Computed values

## rhombohedral InGaCuO4 (space group R3m, No. 160), neutral Vac_O center (next to 1 Ga), 28-atom cell, chemical potentials of the pure elements
MACE-MPA-0 (machine-learned potential) results
E_form: 3.1 eV

## tetragonal ordered GaP0.75As0.25 (space group P-4m2, No. 115), neutral Vac_P center (site 2 of 2), 32-atom cell, chemical potentials of the pure elements
PW91 results
remark: doubtful: it includes the strain energy of another functional's geometry
E_form: 3.2 eV